| crystal | space group | system | functional | remark | result |
|---|---|---|---|---|---|
| Bi4Ti3O12 | Cc | - | DFT-r2SCAN | - | depth of the electron polaron state below the conduction band minimum 0.72 eV; electron self-trapping energy 0.23 eV; self-trapping energy of a metal- or metalloid-centered electron polaron 0.23 eV |
| Sc2Nb3Si3 | P63/mcm | - | DFT-r2SCAN | the magnetic order is undecided | net magnetic moment μ 0.14 μB per atom |
| Zr2V3Si4 | P21/c | - | DFT-r2SCAN | - | crystallographic density D_x 5.55 g cm⁻³; energy above the convex hull of competing phases -60 meV/atom; cohesive energy 5.72 eV atom⁻¹; D(E_F) 0.47 per eV per atom |
| CaGeSe2 | Pnma | - | r²SCAN+rVV10 | - | crystallographic density D_x 4.23 g cm⁻³; energy above the convex hull of competing phases 176 meV/atom; cohesive energy 4.03 eV atom⁻¹ |
| LaRuSi3 | I4mm | dilute P solute | DFT-r2SCAN | - | P solution enthalpy -0.87 eV; heat of solution of phosphorus at its solubility limit 0.94 eV; change in crystal volume on incorporating a single phosphorus impurity 0.0 Å³; excess of the dissolution enthalpy at saturation over its element-referenced value 1.82 eV |
| AgTaP2O6(P2O7) | P212121 | interstitial H | r²SCAN, against HSE06's band edges | - | donor ionization energy ΔE_D from the conduction band edge 1.30 eV; min(E_T − E_V, E_C − E_T) for the deepest defect level 1.30 eV; defect formation energy of the +1 hydrogen interstitial at the valence band edge with respect to gaseous H2 -1.26 eV |
| 1:2 ordered perovskite Ba3CaNb2O9 | - | - | DFT-HSE06 | - | calculated direct band gap 4.45 eV; calculated E_g^SOC 4.29 eV |
| Ba3ScBi3 | Cmce | point defect Ca_Sc | r²SCAN+rVV10, against HSE06's band edges | - | min(E_T − E_V, E_C − E_T) for the deepest defect level 0.12 eV; Ca acceptor level above the valence band maximum 0.12 eV |
| InI2Br | P1 | (1-20) facet | r²SCAN+rVV10 | - | specific surface energy 0.23 J/m² |
| Cu3BeSe4 | I-42m | (102) facet, slab: large | DFT-r2SCAN | - | meta-GGA (r2SCAN) adsorption energy for *O 0.86 eV |
| La2Zn17 | R-3m | (10-11) facet, slab: large | DFT-r2SCAN | - | meta-GGA (r2SCAN) adsorption energy for *H -0.34 eV; meta-GGA (r2SCAN) adsorption energy for *S -2.06 eV; difference in adsorption energies (H minus S) at the r²SCAN level 1.72 eV |
| ZrTaC2 | R-3m | - | DFT-r2SCAN | - | crystallographic density D_x 10.26 g cm⁻³; energy above the convex hull of competing phases -18 meV/atom; cohesive energy 8.09 eV atom⁻¹; D(E_F) 0.27 per eV per atom |
| CuIn2Se3Br | Cm | - | DFT-r2SCAN | - | volume 28.1 Å³/atom |
| cubic pyrochlore Ca2Ta2O7 | - | - | the study of doping limits (r²SCAN, against HSE06's band edges) | - | n-type doping limit (E_CBM − E_F) 0.31 eV; p-type Fermi level limit above E_v 0.74 eV; doping limit (lesser of n-type and p-type) 0.31 eV |
| umangite (Cu3Se2) | - | - | DFT-r2SCAN | - | rigidity modulus 25 GPa; Young's modulus 67 GPa |
| Hf8Zr2NiSb5 | I422 | - | DFT-r2SCAN | - | rigidity modulus 63 GPa; Young's modulus 162 GPa |